First-principles data

Calculations on Rb3KCu2Sb2 (Pm) (-1.2% [100] uniaxial strain) with hybrid DFT (HSE06) yield a computed direct band gap of 1.816 eV.
Calculations on Na3InCl6 (R3) (at 2 gigapascals) with MS1 yield a computed direct band gap of 4.618 eV.
With hybrid DFT (HSE06), we obtain for Sc4In4Te7Se (R3m) (remark: doubtful: the gap is so narrow that the bands may be crossed or inverted) a computed direct band gap of 0.691 eV.
With HISS, we obtain for GeSi2C2Sn (I-4m2) (remark: doubtful) a computed direct band gap of 0.579 eV.
With HISS, we obtain for C5H5BrClN (Pca21) (at 2 gigapascals) a computed direct band gap of 4.482 eV.
With hybrid DFT (HSE06), we obtain for CdZnHfSe4 (I-4) a computed direct band gap of 2.973 eV and a hole eff. mass (directional harmonic avg.) of 1.108 m_0.
With rev-vdW-DF2, we obtain for GeAsSe (Pnna) (+2.25% equibiaxial strain in (001)) a computed direct band gap of 0.961 eV.
Calculations on Be2F3I (Cm) with HSE06+D3 yield a computed direct band gap of 6.109 eV.
With hybrid DFT (HSE06), we obtain for YRhH6 (R-3m) a computed direct band gap of 2.971 eV.
With MN15-L, we obtain for ZrSi3C4 (Amm2) (in the TiSi3C4 lattice) a computed direct band gap of 2.026 eV.
Calculations on InAlS3 (R3c) (-1% equibiaxial strain in (0001)) with GW (G₀W₀@PBE) yield a computed direct band gap of 2.789 eV.
Calculations on In2GaAlP4 (P3m1) with B3PW91 yield a computed direct band gap of 1.958 eV.
With TPSS, we obtain for Al2SbP (I-42d) (at 2 gigapascals) a computed direct band gap of 0.840 eV.
Calculations on Al4GaNP4 (Imm2) (-2% uniaxial strain along [001]) with HSE06@PBE yield a computed direct band gap of 1.447 eV.
With DFT (r2SCAN), we obtain for Hg2ZnSSe2 (Cmc21) a computed direct band gap of 0.238 eV.
With hybrid DFT (HSE06), we obtain for C4H7I2NS2 (Cc) (+1.6% [010] uniaxial strain) a computed direct band gap of 3.250 eV.